Computed values

- GeSi3C3Sn [Pm], +1.5% uniaxial strain along [001]: TPSS density of states within about 0.4 eV of the Fermi level 0.098 states/eV per atom
- AgEuHfWO₆ [#216]: PBEsol (remark: doubtful) density of states within about 0.2 eV of the Fermi level 0.359 states/eV per atom, spin polarisation near the Fermi level 29.65 %
- NbMo [#166]: MACE-MPA-0 (machine-learned potential) elastic constant C11 285.7 GPa, elastic constant C12 167.8 GPa, elastic constant C13 141.6 GPa, elastic constant C33 344.3 GPa, elastic constant C44 8.56 GPa
- tetragonal FeTe: revTPSS density of states within about 0.2 eV of the Fermi level 0.586 states/eV per atom, mean Fermi velocity 3.206 10⁵ m/s, spin polarisation near the Fermi level 36.00 %, largest spin moment on one atom 2.060 μB [experimental value: ordered moment = 2 μB (for Fe)]